Simulation summary

Compound	System	Functional	Remark	Result
cubic BN (F-43m) doped with Si on 6.25% of the N sites (5.3×10²¹ cm⁻³)	regular array of uncharged dopant atoms, r2SCAN-optimized cell of the undoped host, site point group -43m, spin-orbit effects omitted	TASK on r2SCAN geometries	not checked against measurements; another form is close in energy, and other methods may prefer it; its carriers are neither clearly free nor bound; the valence band edge is ill-defined	calculated centroid of the lowest majority-spin in-gap impurity band above the VBM 1.16 eV; calculated lower band edge of the lowest impurity band in the majority-spin channel inside the gap, above the valence-band top 0.96 eV; calculated top of the lowest impurity band in the majority-spin channel in the band gap, measured from the valence band maximum 2.01 eV; filling fraction of the lowest in-gap impurity band in the majority spin channel 100 %; fraction on Si of the lowest majority-spin impurity band in the gap 28 %; Si-neighbor share of the lowest majority-spin in-gap impurity band 34 %
P-4m2 InAlP2 with 3.4×10²⁰ C atoms/cm³ occupying 3.12% of the In positions	ordered alloy, neutral dopant supercell, cell not relaxed after doping (undoped r2SCAN lattice), m site, no spin-orbit	TASK on r2SCAN geometries	not checked against measurements; another form is close in energy, and other methods may prefer it	calculated centroid of the lowest majority-spin in-gap impurity band above the VBM 0.45 eV; calculated lower band edge of the lowest impurity band in the majority-spin channel inside the gap, above the valence-band top 0.39 eV; calculated top of the lowest impurity band in the majority-spin channel in the band gap, measured from the valence band maximum 0.48 eV; filling fraction of the lowest in-gap impurity band in the majority spin channel 100 %; fraction on C of the lowest majority-spin impurity band in the gap 33 %; C-neighbor share of the lowest majority-spin in-gap impurity band 31 %
Tl-doped 3C-SiC (F-43m, 7.6×10²⁰ cm⁻³, 1.56% of C sites substituted)	without spin-orbit coupling, periodic arrangement of neutral dopant atoms, undoped bulk r2SCAN cell dimensions	DFT (r2SCAN)	not checked against measurements; its carriers are neither clearly free nor bound	calculated centroid of the lowest majority-spin in-gap impurity band above the VBM 1.19 eV; calculated lower band edge of the lowest impurity band in the majority-spin channel inside the gap, above the valence-band top 1.04 eV; calculated top of the lowest impurity band in the majority-spin channel in the band gap, measured from the valence band maximum 1.62 eV; filling fraction of the lowest in-gap impurity band in the majority spin channel 100 %; fraction on Tl of the lowest majority-spin impurity band in the gap 30 %; Tl-neighbor share of the lowest majority-spin in-gap impurity band 25 %
β-Ga2O3:Se (C2/m) with [Se] = 1.6×10²¹ cm⁻³ (4.17% of the Ga sites)	dopants: neutral and periodic, site neighbors: 4 O, lattice: undoped r2SCAN, site symmetry: m, SOC: off	DFT (r2SCAN)	not checked against measurements; another form is close in energy, and other methods may prefer it	calculated centroid of the lowest majority-spin in-gap impurity band above the VBM 0.58 eV; calculated lower band edge of the lowest impurity band in the majority-spin channel inside the gap, above the valence-band top 0.25 eV; calculated top of the lowest impurity band in the majority-spin channel in the band gap, measured from the valence band maximum 0.68 eV; filling fraction of the lowest in-gap impurity band in the majority spin channel 100 %; fraction on Se of the lowest majority-spin impurity band in the gap 15 %; Se-neighbor share of the lowest majority-spin in-gap impurity band 64 %
MgZnO2:Nb (space group Pmc2₁) with Nb substituting 12.5% of Zn, [Nb_Zn] = 2.6×10²¹ cm⁻³	ordered alloy, neutral dopant supercell, cell not relaxed after doping (undoped r2SCAN lattice), m site, no spin-orbit	TASK on r2SCAN geometries	not checked against measurements; the host is distorted throughout the cell; another form is close in energy, and other methods may prefer it	calculated centroid of the lowest majority-spin in-gap impurity band above the VBM 2.96 eV; calculated lower band edge of the lowest impurity band in the majority-spin channel inside the gap, above the valence-band top 2.54 eV; calculated top of the lowest impurity band in the majority-spin channel in the band gap, measured from the valence band maximum 3.13 eV; filling fraction of the lowest in-gap impurity band in the majority spin channel 100 %; fraction on Nb of the lowest majority-spin impurity band in the gap 5 %; Nb-neighbor share of the lowest majority-spin in-gap impurity band 2 %